| Crystal | System | Theory | Remark | Trap level E_t(+4/+3) referenced to E_V of orthorhombic Hf0.5Zr0.5O2 [eV] | Trap level E_t(+3/+2) referenced to E_V of orthorhombic Hf0.5Zr0.5O2 [eV] |
|---|---|---|---|---|---|
| an O vacancy with added 2 H near the interface of orthorhombic Hf0.5Zr0.5O2(100) on amorphous SiO2 | 0.3 Å into the orthorhombic Hf0.5Zr0.5O2 from interface 1 | HSE06 hybrid DFT | one site in one model; a metastable level; the passivant doesn't stay bonded at the defect; this method missed its lab check | 4.15 | 1.47 |